DFT results

Within r²SCAN, BaCdO2(011) surface (space group No. 62) is found to have an E_surf of 0.86 J/m2. BaAg4Al(11-21) surface (space group No. 187) was studied in r²SCAN, where its E_surf equals 0.72 J/m2. Within r²SCAN, the (111) surface of TaNS (space group P213) (remark: may be polar) is found to have an E_surf of 1.17 J/m2. PtAu4(105) surface (space group No. 139) was studied in r²SCAN, where its E_surf equals 1.03 J/m2. Within r²SCAN, V2Mn5Co2Al3(001) surface (space group No. 107) is found to have an E_surf of 1.73 J/m2. The (110) surface of KBaBi (space group Pnma) was studied in r²SCAN+rVV10, where its E_surf equals 0.45 J/m2. Within r²SCAN, the (10-10) surface of Ta2N (space group P-31m) is found to have an E_surf of 3.00 J/m2. The (10-10) surface of CoAl5Te3O18 (space group P321) (no spin) was studied in r²SCAN, where its E_surf equals 1.67 J/m2. MgZrRhGa(331) surface (space group No. 216) was studied in r²SCAN (remark: may be polar), where its E_surf equals 1.59 J/m2. BaAs2O6(10-10) surface (space group No. 193) was studied in r²SCAN, where its E_surf equals 0.70 J/m2. Zn3MoN4(110) surface (space group No. 31) was studied in r²SCAN, where its E_surf equals 1.03 J/m2. Within r²SCAN, KF(10-12) surface (space group No. 194) is found to have an E_surf of 0.36 J/m2.